DFT results

Co3LaO6 (space group C2/m) by r²SCAN+U → energy spacing of the two uppermost valence bands 0.14 eV
Ga3PSe3 (space group Pmn21) by r²SCAN → energy spacing of the two uppermost valence bands 0.06 eV